crystal & case & method & remark & initial-state Te 3d binding-energy shift from the perfect crystal (one atom 4.2 Å from the defect's centre) [eV] & initial-state Te 3d binding-energy shift from the perfect crystal (one atom 4.4 Å from the defect's centre) [eV] & initial-state Cd 3d binding-energy shift from the perfect crystal (one atom 4.8 Å from the defect's centre) [eV] & initial-state Te 3d binding-energy shift from the perfect crystal (one atom 5.0 Å from the defect's centre) [eV] & initial-state Te 3d binding-energy shift from the perfect crystal (one atom 5.3 Å from the defect's centre) [eV] & initial-state Te 3d binding-energy shift from the perfect crystal (one atom 5.7 Å from the defect's centre, the lower in value of 2 sorts there) [eV] \\
\hline
sphalerite-type CdTe & P-As pair (P_Te–As_Te), charge +2 & r2SCAN meta-GGA & such values missed their lab check, which had only other elements & 0.13 & 0.52 & 0.31 & 0.45 & 0.52 & 0.33 \\